{"compound": "WSi2", "space_group": "I4/mmm", "system": "He migration by the interstitial mechanism", "method": "r2SCAN", "remark": "not checked against measurements", "activation energy for migration in the (001) plane neglecting zero-point energy [eV]": 0.56, "migration energy Em within the (001) plane including zero-point energy [eV]": 0.50}
{"compound": "WC", "space_group": "P-6m2", "system": "sulfur interstitial migration, in its equilibrium configuration S kicks out a host C atom and occupies its site", "method": "r2SCAN+rVV10 on rescaled r2SCAN geometries", "remark": "not checked against measurements; the small cell strains the saddle, raising its energy; a lower path may have been missed", "activation energy for migration in the (001) plane neglecting zero-point energy [eV]": 4.24, "activation energy for migration in the (001) plane including r2SCAN zero-point energy [eV]": 4.21}
{"compound": "Al3Ru2", "space_group": "I4/mmm", "system": "argon interstitial migration", "method": "r2SCAN", "remark": "not checked against measurements; the small cell strains the interstitial, raising its energy; the small cell strains the saddle, raising its energy; a lower path may have been missed", "activation energy for migration in the (001) plane neglecting zero-point energy [eV]": 0.73, "migration energy Em within the (001) plane including zero-point energy [eV]": 0.73}
{"compound": "Ta2N", "space_group": "P-31m", "system": "argon interstitial migration", "method": "r2SCAN+rVV10 on rescaled r2SCAN geometries", "remark": "not checked against measurements; the lowest interstitial has a host atom off its site, which may take a high barrier to reach; in the undisturbed crystal it would dissolve less, bind to vacancies more strongly and perhaps move faster; the small cell strains the saddle, raising its energy", "activation energy for migration in the (001) plane neglecting zero-point energy [eV]": 0.99, "activation energy for migration in the (001) plane including r2SCAN zero-point energy [eV]": 0.98}
{"compound": "TiB2", "space_group": "P6/mmm", "system": "C migration by the interstitial mechanism", "method": "r2SCAN", "remark": "not checked against measurements; one hop wasn't confirmed by a DFT saddle, so a barrier may be higher; reaching this path from the most stable site may cost more", "activation energy for migration in the (001) plane neglecting zero-point energy [eV]": 0.17, "migration energy Em within the (001) plane including zero-point energy [eV]": 0.12}
{"compound": "AlV2C", "space_group": "P63/mmc", "system": "boron interstitial migration", "method": "PBEsol on rescaled r2SCAN geometries", "remark": "not checked against measurements", "activation energy for migration in the (001) plane neglecting zero-point energy [eV]": 0.79, "activation energy for migration in the (001) plane including r2SCAN zero-point energy [eV]": 0.77}
{"compound": "ZrB2", "space_group": "P6/mmm", "system": "carbon interstitial migration, path involves B kick-out, forming C_B", "method": "r2SCAN", "remark": "not checked against measurements", "activation energy for migration in the (001) plane neglecting zero-point energy [eV]": 1.30, "migration energy Em within the (001) plane including zero-point energy [eV]": 1.24}
{"compound": "HfB2", "space_group": "P6/mmm", "system": "hydrogen interstitial migration", "method": "r2SCAN+rVV10 on rescaled r2SCAN geometries", "remark": "not checked against measurements", "activation energy for migration in the (001) plane neglecting zero-point energy [eV]": 0.57, "activation energy for migration in the (001) plane including r2SCAN zero-point energy [eV]": 0.54}
{"compound": "Ta2C", "space_group": "P-3m1", "system": "oxygen interstitial migration", "method": "RPBE on rescaled r2SCAN geometries", "remark": "not checked against measurements", "activation energy for migration in the (001) plane neglecting zero-point energy [eV]": 1.57, "activation energy for migration in the (001) plane including r2SCAN zero-point energy [eV]": 1.53}
{"compound": "AlTiN2", "space_group": "I41/amd", "system": "iodine interstitial migration, in its equilibrium configuration I kicks out a host N atom and occupies its site", "method": "PBEsol on rescaled r2SCAN geometries", "remark": "not checked against measurements; the small cell strains the interstitial, raising its energy; the small cell strains the saddle, raising its energy; a lower path may have been missed; reaching this path from the most stable site may cost more; by separate channels that join only at a higher energy", "activation energy for migration in the (001) plane neglecting zero-point energy [eV]": 3.95, "activation energy for migration in the (001) plane including r2SCAN zero-point energy [eV]": 3.94}